PBE0@PBE gives a sheet of SnGeO2 an electron affinity χ of 3.36 eV.
rSCAN gives HfZrN2 (No. 187) (-1.2% biaxial strain in the (0001) plane) a N(E) within ~0.2 eV of E_F of 0.259 states/eV per atom.
GGA-PBEsol predicts that InGaN2 (No. 8) (+3% uniaxial strain along [001], other dimensions held) has a harmonic mean of the directional hole effective masses of 0.147 m₀, an elastic strain energy of 10.19 meV per atom and a uniaxial stress (tension positive) of 8.308 GPa.
LAK predicts that beta-Sn3N4 (P63/m) (started as P63) (remark: doubtful: it includes the strain energy of another functional's geometry) has a ΔE relative to P63/m of -0.14 meV per atom.
EAM (force field) gives Co5Pd3 (P-6m2) a mean atomic volume of 12.7 Å3/atom.
GGA-PBE predicts that Ag2CoSn (No. 225) has a N(E) within ~0.2 eV of E_F of 0.798 states/eV per atom, a mean magnitude of the group velocity on the Fermi surface of 3.421 10⁵ m/s, an electron spin polarization in an energy window around E_F of -62.54 % and a maximum spin magnetic moment on a single atom of 1.589 Bohr magnetons.
GGA-PBE predicts that Al3PSb2 (No. 156) has a mean atomic volume of 27.0 Å3/atom.
GGA-PBEsol predicts that Si2GeO6 (No. 21) (-2.4% biaxial strain in the (001) plane) has an average in-plane stress (σ_xx + σ_yy)/2 (tensile > 0) of -2.759 GPa.
PET-OMat-S (machine-learned potential) gives InAlSb2 (No. 187) a ΔE_f of 0.09 eV/atom.
r²SCAN gives In4GaYN6 (No. 8) a mean atomic volume of 15.3 Å3/atom.
GGA-PBE predicts that Cd4SnSiO8 (No. 216) has a Voigt–Reuss–Hill shear modulus of 35.44 GPa, a Hill-averaged Young's modulus of 97.56 GPa, a c11 of 172.3 GPa, a c12 of 111.0 GPa and a c44 of 39.02 GPa.
GGA-PBE predicts that Li2LuInO4 (No. 119) has a c13 of 72.22 GPa, a c33 of 66.81 GPa and a c44 of 69.06 GPa.